Formula; Case; Functional; Remark; Reaction energy per O atom for H2O(g) → O* + H2(g), negative if exothermic [eV]
a layer of atomic O on the Si-terminated PtSi(011) surface; axes b < a < c, 5.1 O atoms/nm²; RPBE on rescaled rev-vdW-DF2 geometries; "the same calculation in rev-vdW-DF2 missed its lab check on pure metals; the layer reconstructs the surface, and other reconstructions may be lower"; -0.80
layer of atomic O on the TiN(100) surface; 5.6 × 10¹⁴ O atoms/cm²; RPBE on rescaled rev-vdW-DF2 geometries; "the same calculation in rev-vdW-DF2 missed its lab check on pure metals; metastable, as a structure with a displaced host atom lies lower"; 0.04